| compound | case | theory | remark | result |
|---|---|---|---|---|
| Ru on Hf's site in a stack of amorphous HfO2 between Ru(0001) electrodes | interface 1, a-HfO2 side, 8.5 Å from the electrode's surface plane, site bonded to 7 O, 10.5×10¹³ /cm² | LAK | one site in one model; another charge is nearly as low | q at EF of the electrode -1 e; number of electrons donated to the metal gate by the defect, Bader partitioning -0.39; net atomic charge of Ru from Bader analysis 1.57 e |
| Al-for-Hf substitution in amorphous HfO2 and amorphous SiO2 sandwiched between TiN(001) electrodes with 1.7 extra O per nm² | 9.3 Å from the electrode's outer plane at interface 1 (with the amorphous HfO2) and 2.9 Å from the boundary between the oxides, in the amorphous HfO2, at a site bonded to 7 O, 8.6×10¹³ per cm² | LAK | one site in one model; the charge is unsure | q at EF of the electrode -1 e |